formula  space group  case  functional  remark  result
AlN  -  boron–beryllium complex (BAl–BeAl), charge -1, atom: B with 4 N at 1.62 to 1.73 Å, part of the defect  PBEsol ΔSCF on r2SCAN geometries  such values missed their lab check, which had only other elements  B 1s binding energy minus that of boron substituting for aluminum in charge state 0 -0.63 eV
gaseous ZrCl4(CO)  -  name: carbonyltetrachlorozirconium  binary-encounter-Bethe (BEB) theory on G0W0 levels//ωB97X-D3(BJ)  not checked against measurements  electron-impact ionization rate constant (Maxwellian EEDF, T_e = 2 eV) 3.1e-16 m³/s; electron-impact ionization rate constant (Maxwellian EEDF, T_e = 3 eV) 3.3e-15 m³/s; electron-impact ionization rate constant (Maxwellian EEDF, T_e = 5 eV) 2.5e-14 m³/s; electron-impact ionization rate constant (Maxwellian EEDF, T_e = 10 eV) 1.4e-13 m³/s
MgO  -  sodium–hydrogen complex (Na_Mg–H_i), charge -1, spin 1/2, about C3v symmetry, nucleus: Mg with 1 H at 1.86 Å and 6 O at 2.09 to 2.19 Å, 1.86 Å from the atom with the most spin, mean of 3 alike  DFT-HSE06  this charge is never the stable one  Voronoi spin population of the atom 0.000 electrons; PAW-sphere s spin population of the atom -0.001 electrons; p-projected spin magnetization within the atom's PAW sphere 0.001 electrons; atomic d spin population ρ_d (PAW sphere) 0.003 electrons
RuO4* on H-precovered Ru(10-15), 14.8 H nm⁻²  -  A = 1.35 nm²  RPBE//rev-vdW-DF2  the same calculation in rev-vdW-DF2 missed its lab check on clean surfaces; the layer rearranges into a higher form than its reference, and a lower one may exist; it may split as it lands; the layer has a lower arrangement that the search missed  change in adsorption energy relative to the clean surface (positive = weaker binding) 2.48 eV
Si0.5Ge0.5(100)-(2×1), with one Cl on each dimer atom  -  etch step (*Si)GeCl3 + Cl(g) → *Si• + GeCl4(g) (Cl• breaking the last Ge-Si back bond, from the Ge side; once the site has reacted with 2 Cl2), at a site where one Ge atom starts bonded to Cl at 2.17, Cl at 2.17, Cl at 2.17, Si at 2.52 Å, 1.22 nm² cell  transition-state theory on HSE06-D3(BJ)//r2SCAN+rVV10 with a CCSD(T) cluster correction  this method missed its lab check on barriers; includes the strain of a crowded layer; one random arrangement of the alloy; semilocal DFT tends to lower or remove radicals' barriers  log10 of the first-order rate constant in s⁻¹ for reaction of the adsorbed reactant at 25 °C 2.2
aqueous cleavage of the Sn-O bond of Sn(OH)3-OIn(OH)2(H2O) (a cluster model of an oxide of In, Ga, Zn or Sn, such as IGZO or ITO) by acid hydrolysis with H3O⁺  -  3 additional explicit water molecules, 1 M etchant, hydrolysis  r2SCAN-D4/SMD//B3LYP-D4  this method missed its lab check; the change with temperature is unreliable; the metal has fewer neighbors than in many solids, so may react far more easily than its film; the metal may hold too few waters; ωB97M-V's barriers on metals are below measured ones; forms with a further bridge, which can be much lower, were left out  log10 of the pseudo-first-order Eyring rate constant per bond in s⁻¹ at 80 °C and 1 mol/L etchant 5.2; log10 of the pseudo-first-order Eyring rate constant per bond in s⁻¹ at 160 °C and 1 mol/L etchant 6.5
Si52N56H16 supercell representing Si-rich amorphous SiN:H with 13 at% H  -  reaction Si-Si + NH3 → Si-NH2 + H-Si of one molecule with one Si-Si bond, one bond (d = 2.37 Å) picked for its low-lying product, attacked Si with 3 N and 1 Si neighbours, leaving Si with 3 N and 1 Si neighbours at 98°, 98°, 117° to the bond  r2SCAN+rVV10  the glass is a bond-switching model; other bonds change too  ΔZPE of the pre-reaction complex (vs. free molecule + bare glass) 0.18 eV; zero-point energy correction to the transition-state energy relative to the free gas and the empty glass 0.02 eV
silver (111) surface, bare before adsorption, with 3.5 × 10¹⁴ F atoms/cm² adsorbed  -  reaction HF(g) → F(surface) + 1/2 H2(g), cell area 0.86 nm²  RPBE//r2SCAN+rVV10  r2SCAN+rVV10 missed its lab check  cumulative average reaction energy up to this coverage, starting from zero 0.48 eV
gas-phase abstraction Si(CH3)3(N(CH3)2) + F → Si(CH2)(CH3)2(N(CH3)2) + HF  -  -  PBE0-D3(BJ)//ωB97X-D3(BJ)  -  heat of reaction ΔH at 298 K -138.8 kJ mol⁻¹
molybdenum (100) surface, bare before adsorption, with 1.3 × 10¹⁴ H atoms/cm² adsorbed  -  cell area 0.79 nm²  r2SCAN+rVV10  r2SCAN+rVV10's magnetism here may be an artefact  Q_Bader (mean) of added H bound to 2 Mo -0.49 e; ⟨d(H–Mo)⟩ for added H bonded to 2 Mo 1.917 Å
amorphous ternary oxide containing indium and gallium in a mole ratio of 1 to 5  -  O atom (of a hydroxyl; neighbours Ga at 1.87 Å (which has 5 O), In at 2.19 Å (5 O); H at 0.978 Å; 0.98 Å from the defect) at interstitial H (charge +1; as a hydroxyl; nearest metals Ga at 2.4 Å, Ga at 2.5 Å, In at 2.7 Å, Ga at 2.8 Å and Ga at 3.0 Å)  LAK with a full core hole on r2SCAN geometries  such values missed their lab check; a learned potential made the glass  O K-edge onset energy relative to that of the same atom in the defect-free cell 2.32 eV; O K-edge XAS spectral centroid relative to that of the same atom in the absence of the defect 0.90 eV
homogeneous gas-phase protolytic reaction between RuOF4 and HI producing RuOF3I and HF  -  -  r2SCAN-D4//ωB97X-D3(BJ)  the same calculation in ωB97M-V missed its lab check on transition metals' reaction enthalpies  heat of reaction ΔH at 298 K -66.3 kJ mol⁻¹
α-cristobalite SiO2(101) with 4.9 single silanols per nm²  -  band of the O-H stretch of weakly hydrogen-bonded OH bonded to Si (the higher in wavenumber of 2 such; one mode per cell) at the reacting site before the step O-SiMe3* + AlMe2(OiPr) → O-AlMe(OiPr)* + SiMe4 (earlier: SiMe3(NMe2) binds at O-H and loses NMe2 as HNMe2), 1.6 nm² cell  DFT-PBEsol  -  average length of the bonds undergoing the stretching vibration 0.978 Å
tetragonal ordered Mg0.5Zn0.5Se  P-4m2, #115  magnesium-site carbon (CMg), alloy with an ordered atomic arrangement  DD-RSH-CAM  -  C–Se nearest-neighbour bond length for charge +2 2.02 Å; displacement of C from the lattice site in charge state +2 0.02 Å; C–Se nearest-neighbour bond length for charge +1 1.93 Å; displacement of C from the lattice site in charge state +1 0.58 Å; C–Se nearest-neighbour bond length for charge -1 1.72 Å; displacement of C from the lattice site in charge state -1 2.93 Å
hexagonal NbB2  P6/mmm, #191  beryllium diffusing by the vacancy mechanism, occupying the Nb lattice site, associated with a missing Nb atom  DFT-r2SCAN  this method missed its lab check; the ideal crystal is unstable in this method  Q at fixed vacancy concentration 4.76 eV
polar orthorhombic ZrO2 (space group Pca2_1) with 3.12% of the cations replaced by La and 1.56% of the anions replaced by H  -  zero stress, one Zr31LaO63H SQS supercell, coherent switching path through the t-phase  DFT-PBEsol  the same calculation in r2SCAN+rVV10 missed its lab check; real films switch at far lower fields  intrinsic coercive field from the maximum slope of the switching path, forward 9.8 MV/cm; backward intrinsic coercive field (maximum-slope estimate from the switching path) 8.9 MV/cm